First-principles data

K₂Sr₁₄Ge₃Te₉ in P2 | DFT-HSE06 | calculated VBM–CBM gap 1.42 eV
Sn₄As₂Se in R-3m | r2SCAN+rVV10 | calculated VBM–CBM gap 0.00 eV
AuCrO₂ in R-3m | DFT-HSE06 | calculated VBM–CBM gap 2.25 eV
InAlN₂ in P1 | DFT-HSE06 | calculated VBM–CBM gap 2.54 eV; vs experiment: Al0.5In0.5N (alloy, wurtzite, P63mc): optical gap 2.56 eV (film, sputtered on sapphire, degenerate n-type 10^20-10^21 cm-3, Burstein-Moss shifted)